First-principles data

* rhombohedral ordered In0.375Al0.625As0.375Sb0.625 (R3m): PET-OMat-S (machine-learned potential) volume per atom 29.9 Å^3/atom
* tetragonal MnPtZn2 (I4/mmm), at 3 GPa: DFT-LDA calculated energy band gap 0.00 eV